Computed values

## Ga₂S₃ analogue of monolayer α-In₂Se₃, at -1% biaxial strain, uniform polarization reversal at fixed lattice, starting with the fourfold metal below and sixfold above, s is the path length over all atoms
r2SCAN+rVV10 results
remark: not checked against measurements
height of the middle anion above the metals' mean at s = 0.34 Å: 0.31 Å
height of the middle anion above the metals' mean at s = 0.68 Å: 0.27 Å
height of the middle anion above the metals' mean at s = 1.02 Å: 0.22 Å
height of the middle anion above the metals' mean at s = 1.35 Å: 0.15 Å
height of the middle anion above the metals' mean at s = 1.67 Å: 0.08 Å
height of the middle anion above the metals' mean at s = 1.96 Å: 0.00 Å